First-principles data

At the r2SCAN with HSE06 band edges level, a magnesium atom occupying a barium lattice site (Mg$_{Ba}$) in rhombohedral BaTiO$_{3}$ (remark: the carriers may be the host's own; a charge may not be stable; the host's gap is unsure; the carriers probably lie mostly on the host's atoms) shows an ε(0/2+) − E$_{v}$ of 0.81 eV and an E$_{c}$ − ε(0/2+) of 3.15 eV. At the HSE06 level, interstitial oxygen near the SiO$_{2}$-on-Si$_{0.5}$Ge$_{0.5}$(001) interface, Si$_{0.5}$Ge$_{0.5}$ strained to Si (0.9 Å into Si$_{0.5}$Ge$_{0.5}$ from interface 2, bonded to 1 Ge + 1 Si at charge 0 and to 2 Si at charge -2) (remark: one site in one model; one charge is only metastable; its rebonding leaves an atom further out short of a bond; its depth differs with its charge; this method missed its lab check; includes rebonding) shows a ΔQ between the relaxed geometries of charge states 0 and -2 of 19.6 amu^½ Å. According to TASK on r2SCAN geometries, GaAs (space group F-43m) doped with Sn to 1.4×10²¹ cm⁻³ (6.25% substitution of As) (non-SOC calculation, ordered array of neutral impurities, host at its undoped r2SCAN lattice constants) (remark: not checked against measurements) has a mean Sn-p state energy in the valence band, E − E$_{VBM}$ of -0.87 eV, a bottom of the Sn p level in the valence band (above the valence band edge) of -1.04 eV, a top of the Sn p level in the valence band above the valence band edge of -0.73 eV, a filling of the Sn p level in the valence band of 100 % and a share on Sn of the Sn p level in the valence band of 28 %. At the r2SCAN+rVV10//rev-vdW-DF2 level, the reaction CH3OH* → CH3* + OH* on Mo(110) precovered with 3.6 PF3 per nm² (1.12 nm² cell) (remark: not checked against measurements) shows a ΔE$_{rxn}$ (species adsorbed separately) of -1.95 eV. At the r2SCAN+rVV10 level, the 6-cation-layer unsupported (010) slab of polar Pmn2_1 HfO$_{2}$ (1 adsorbed H$_{2}$O per face per 26 Å² surface unit cell, indices based on a 3.4 × 5.1 × 3.8 Å unit cell) (remark: not checked against measurements) shows a diagonal component of the surface stress tensor along the 5.09 Å cell edge (tension positive) of 1.61 N/m, a diagonal component of the surface stress tensor perpendicular to the 5.09 Å lattice vector (tension taken as positive) of 1.63 N/m and an absolute in-plane shear surface stress parallel to the 5.09 Å cell edge of 0.17 N/m. At the rev-vdW-DF2 level, Ir(CH$_{2}$CHCH$_{2}$)(CO)$_{2}$ on Ir(100) shows a total net Bader charge summed over the adsorbate atoms of -0.15 e, a work function change upon adsorption at one adsorbate per 1.19 nm² of -0.32 eV and a highest harmonic wavenumber of the adsorbate of 3014 1/cm. At the PBEsol on HSE06 geometries level, a complex of a zinc atom occupying an aluminum lattice site and a zinc atom occupying an aluminum lattice site (Zn$_{Al}$–Zn$_{Al}$) in wurtzite AlN (charge 0, spin 1, about Cs symmetry, nucleus: Al with 4 N at 1.87 to 1.90 Å, 2.91 Å from the atom with the most spin) (remark: not a gapped ground state in this method; sensitive to the k-mesh; the isotropic part lacks core polarization) shows a ²⁷Al Fermi contact coupling A$_{iso}$ of -6.16 MHz and a ²⁷Al dipolar hyperfine coupling b (A$_{∥}$ = a$_{iso}$ + 2b) of 0.31 MHz. At the rev-vdW-DF2 level, solid Cr(C12H18)(CO)3 (C12H18 has SMILES Cc1c(C)c(C)c(C)c(C)c1C) (molecular crystal, space group Pbca, 8 formula units per primitive cell) shows a ⟨Cr–C⟩ of 2.099 Å, a smallest intermolecular O–H separation of 2.37 Å, a smallest intermolecular C–H separation of 2.68 Å and a minimum intermolecular H–H distance of 2.33 Å. At the r2SCAN level, an O atom (bonded to 1 In and 2 Ga; 2.93 Å from the defect) at an O vacancy (charge +2; the missing O was bonded to 1 In and 2 Ga; nearest metals In at 2.4 Å, Ga at 2.5 Å, Ga at 2.6 Å, Ga at 2.8 Å and Ga at 3.2 Å) in amorphous In-Ga oxide (In:Ga = 1:2) (remark: such values missed their lab check; a learned potential made the glass; includes a lasting rearrangement of the glass) shows a ¹⁷O QCC (C_Q) of 5.26 MHz and a quadrupolar asymmetry parameter η$_{Q}$ of 0.18. According to HSE06, the Hf_Si point defect near the HfO$_{2}$/Si(001) interface (1.3 Å into the Si from interface 2, the lower (001) face of Si against HfO2, at a site bonded to 4 Si, Fermi level at the VBM of Si, against hcp Hf and Si) (remark: one site in one model; includes a wider rearrangement of the stack; a hybrid's energy for a metal is a doubtful reference; not checked against measurements) has a formation energy of the 0 charge state of 2.00 eV, a formation energy of the -1 charge state of 3.16 eV and a formation energy of the -2 charge state of 4.22 eV. At the rev-vdW-DF2 level, the band of the bend of OH bonded to Ga (mixed with the bend of OH bonded to two Zn; one mode per cell) at the reacting site before the step O-H* + O-SiH3* → (O)2SiH2* + H2 (earlier: SiH3(NiPr2) binds at O-H and loses NiPr2 as HNiPr2) on InGaZnO$_{4}$ (amorphous, surface OH: 6.9 nm⁻²) (cell area 1.2 nm²) (remark: not checked against measurements; one small patch, and a learned potential made the glass) shows an absolute IR intensity A per cell (E-field perpendicular to the surface) of 6.0 km/mol. According to r2SCAN, an O atom (bonded to 2 In and 2 Zn; 3.15 Å from the defect) at interstitial H (charge -1; as H on metal; nearest metals In at 1.8 Å, In at 2.0 Å, Ga at 3.2 Å, Zn at 3.3 Å and Ga at 3.5 Å) in amorphous In-Ga-Zn-O (In:Ga:Zn = 3:1:1) (remark: such values missed their lab check; a learned potential made the glass; usually not the lowest form at this charge) has a ¹⁷O QCC (C_Q) of 2.73 MHz and a quadrupolar asymmetry parameter η$_{Q}$ of 0.63.